Calculated properties

| compound | system | theory | heat of solution of Pa on Y's site [eV] | heat of solution of Pa on Y's site at saturation [eV] | change of volume by one atom of Pa on Y's site [Å³] | binding energy of Pa on Y's site with a vacancy [eV] |
|---|---|---|---|---|---|---|
| AlB2-type YB₂ | isolated Pa impurity | r2SCAN meta-GGA | 0.13 | 0.39 | 0.3 | -0.06 |